Computed values

crystal & symmetry & case & theory & remark & formation energy relative to that of interstitial N next to a vacancy of Al, vacancy on the 2d Al site [eV] \\
\hline
Al₃Ni₂ & P-3m1, trigonal & N at a vacancy of Ni near Ni on Al's site, in place of one Al atom on the 2d site & RPBE & not checked against measurements & -0.53 \\